{"compound": "InAlO₃", "space_group": "R3c, No. 161", "system": "+1% biaxial strain in the (0001) plane", "method": "MACE-MPA-0 (machine-learned potential)", "V/N [Å^3/atom]": 10.7}